We ran PBE0 on W2MoSi6 [C222] and found that its theoretical band gap is 1.02 eV.